Computed values

Within B3LYP-D4/C-PCM, the intermediate in the aqueous cleavage of the Ge-O bond of Ge(OH)3-OSiH3 (a cluster model of SiGe's oxide) by OH⁻ (1 further explicit water, etchant at 1 mol/L, associative path; at this point: adduct) is found to have a Ge-O bond distance (bond to the leaving group) of 1.932 angstrom.

Within B3LYP-D4/C-PCM, the first TS of Ge-O cleavage (GeO₂ cluster model Ge(OH)₃-OGe(OH)₃, etching species F⁻, aqueous) (1 further explicit water, etchant at 1 mol/L, associative path; at this point: Ge-F forms) is found to have a Ge-O bond distance (bond to the leaving group) of 1.780 angstrom, a magnitude of the unstable-mode frequency of 109 1/cm, a forming Ge–F bond distance of 2.486 angstrom and a ∠(forming bond, bond to LG) of 85 °.